Compound  System  Functional  Remark  Result
diamond (carbon)  Si-vacancy complex (V_{C}–Si_{C}), charge -1, spin 1/2, about C2h symmetry, nucleus: C with 3 C at 1.51 to 1.54 Å and 1 Si at 1.98 Å, with the most spin, mean of 4 alike  DD-PBE0 on HSE06 geometries  -  isotropic ¹³C hyperfine coupling a 66.2 MHz; axial ¹³C hyperfine coupling b (A∥ = a + 2b) 18.8 MHz; net spin on the atom (in its Voronoi cell) 0.162 electrons
(01-12) surface of GaF3 with one extra GaF3 unit  ligand transfer F* + HCl → Cl* + HF, which hands Cl to the added Ga atom (originally bonded to 6 F), 2.01 nm² surface cell  r²SCAN+rVV10  the saddle may be that of another motion  zero-point correction to the activation barrier (from the adsorbed state) 0.00 eV; zero-point correction to the transition-state energy (relative to the separated reactants) 0.05 eV